VMo3SSe7 [Pm, monoclinic]
functional: LDA
electronic DOS in a window of about ±0.4 eV centered on the Fermi energy: 0.324 states/eV per atom

ordered Hf0.25Ti0.25Zr0.5TaGe [P4mm, tetragonal]
functional: r2SCAN
electronic DOS in a window of about ±0.4 eV centered on the Fermi energy: 0.487 states/eV per atom

Pd2CuPb [Pmmn, orthorhombic]
functional: r2SCAN
electronic DOS in a window of about ±0.4 eV centered on the Fermi energy: 0.378 states/eV per atom

Ga6AlSb6As [R3m, rhombohedral], at 2 gigapascals
functional: MS0
electronic DOS in a window of about ±0.4 eV centered on the Fermi energy: 0.046 states/eV per atom